Calculations on an unsupported (010) thin film of β-phase (C2/m) Ga<sub>2</sub>O<sub>3</sub> with a thickness of 3 cation layers (indexed on a 12.2 × 3.0 × 5.8 Å cell, bare) with PBEsol on r²SCAN+rVV10 geometries (remark: not checked against measurements; the film left that phase as it relaxed, and what it became depends on the search) yield a slab energy in excess of the bulk crystal divided by the total area of both surfaces of 0.980 J/m², an energy relative to the bulk β (C2/m) phase of 705.0 meV per cation and a magnitude of the vacuum-level step across the film of 0.00 eV.

Calculations on V_Si in β-Si<sub>3</sub>N<sub>4</sub> (charge -4, no free-carrier scattering, averaged over directions) with r²SCAN + T-matrix and Boltzmann transport (remark: this method missed its lab check on dopants that give free carriers; the defect's scattering is probably a little low; this method makes the pure crystal's conductivity far too high; a defect's relative effect may be much too large; a lower structure may have been missed; this charge state may not be the stable one) yield a number density of defects degrading the 300 K lattice thermal conductivity by 10% of 4e+18 cm⁻³ and a number density of defects degrading the 300 K lattice thermal conductivity by 50% of 5.8e+19 cm⁻³.

Calculations on gaseous V(O)H3 (name: trihydridooxovanadium) with B2GP-PLYP-D3(BJ)//ωB97X-D3(BJ) (remark: not checked against measurements; lacks the spin-orbit correction) yield an adiabatic IP (cation undergoes rearrangement) of 7.94 eV.

With RPBE ΔSCF on r²SCAN+rVV10 geometries, we obtain for a P atom (bonded to 3 Ru of the surface) of reacted PH3 (split into P (on Ru) and 3 × H (on Ru)) on bare Ru(0001) (coverage 0.99 per nm²) (remark: not checked against measurements; other products may be lower) a shift in P 2p3/2 core ionisation energy (binding energy plus adsorbate-free surface work function) relative to phosphorus attached to 3 H in PH<sub>3</sub> gas of -3.89 eV.

Calculations on the gas-phase dissociation Zr(OtBu)3⁺ → Zr(OtBu)2⁺ + OtBu with ωB97M-V//ωB97X-D3(BJ) (remark: not checked against measurements) yield a dissociation energy D_0 of 5.22 eV.

Calculations on a titanium adatom on molybdenum (110) with transition-state theory on r²SCAN+rVV10 (remark: this method missed its lab check on barriers) yield a rate constant k<sub>hop</sub>(25 °C) per path, easiest direction of 1.8e+06 s⁻¹, a rate constant k<sub>hop</sub>(100 °C) per path, easiest direction of 3.2e+07 s⁻¹, a rate constant k<sub>hop</sub>(250 °C) per path, easiest direction of 8.5e+08 s⁻¹ and a rate constant k<sub>hop</sub>(400 °C) per path, easiest direction of 5.3e+09 s⁻¹.

Calculations on Sc replacing Si in 4H-SiC [P6<sub>3</sub>mc, no. 186] (on the quasi-cubic site of Si, net spin 1 μB at charge 0 and 0 μB at charge -1) with HISS (remark: such barriers missed their lab check, and real ones can be far lower) yield a Marcus barrier for hole capture in charge state -1 of 0.02 eV.

Calculations on Sc(NH<sub>3</sub>)(OH)(H<sub>2</sub>O)<sub>4</sub>²⁺ (aq) (octahedral, singlet) with ωB97M-V/SMD//B3LYP-D4 with no outer waters yield an intrinsic atomic orbital partial charge on scandium of 1.42 e, an intrinsic atomic orbital charge on the ammonia ligand of 0.21 e, an average net charge per water ligand from IAO population analysis of 0.19 e, an IAO fragment charge of the hydroxido ligand of -0.41 e and an IAO charge on the most positive H of 0.447 e.

Calculations on the conversion of adsorbed CH<sub>3</sub>C(O)<sub>2</sub>CHC(CH<sub>3</sub>)O and adsorbed oxygen into adsorbed CH<sub>3</sub>C(O)<sub>2</sub>CHC(CH<sub>2</sub>)O and adsorbed OH on Rh(211) with rev-vdW-DF2 (remark: not checked against measurements) yield a Δ<sub>r</sub>E for separately adsorbed species of -0.60 eV.

With r²SCAN ΔSCF, we obtain for an O atom (of a hydroxyl; neighbours In at 2.13 Å (which has 5 O), In at 2.25 Å (6 O), In at 2.53 Å (6 O); H at 0.978 Å; 0.98 Å from the defect) at interstitial H (charge +1; as a hydroxyl; nearest metals In at 2.4 Å, In at 2.6 Å, In at 2.7 Å, Zn at 2.7 Å and In at 3.1 Å) in a-InGaZnO (In:Ga:Zn = 4:1:1) (remark: a learned potential made the glass; without the cell's charged background, about 0.2 eV higher per unit of positive charge) a core-electron binding energy shift ΔCEBE of O 1s from the O mean in the defect-free film of 1.65 eV.

With r²SCAN, we obtain for an O atom (bonded to 2 In and 1 Ga; 3.04 Å from the defect) at an O vacancy holding one H (charge +1; as H on metal; the missing O was bonded to 1 In and 2 Ga; nearest metals Ga at 1.8 Å, Ga at 2.2 Å, In at 2.3 Å, In at 3.2 Å and Ga at 3.2 Å) in In-Ga-O in the amorphous phase (In:Ga at. ratio 3:1) (remark: such values missed their lab check; a learned potential made the glass) a C_Q(¹⁷O) of 5.19 MHz and a quadrupolar asymmetry of 0.00.

Calculations on the aqueous conversion of [ZrF5(H2O)]⁻ (octahedral, singlet) to [ZrF5(H2O)2]⁻ (pentagonal bipyramidal, singlet) (balanced by liquid water) with PBE0-D3(BJ)/SMD//B3LYP-D4 with no outer waters (remark: not checked against measurements) yield a Gibbs energy change under standard-state conditions at 25 °C of 23.7 kJ/mol.